formula  case  functional  remark  electric quadrupole coupling constant C_Q of the O-17 nucleus [MHz]  quadrupolar asymmetry
non-crystalline InGaZnO4 formed by cooling at 270 kelvin per picosecond  O atom (bonded to 2 In and 1 Zn; 2.99 Å from the defect) at an O vacancy holding one H (charge -1; as H on metal; the missing O was bonded to 1 In, 1 Ga and 2 Zn; nearest metals Ga at 1.9 Å, In at 2.2 Å, Zn at 2.2 Å, Zn at 2.7 Å and Zn at 3.6 Å)  r²SCAN  such values missed their lab check; a learned potential made the glass; it may ionize in a larger cell; metals trap two of the electrons, and in HSE06 such forms are almost never as stable as charge +1  5.62  0.12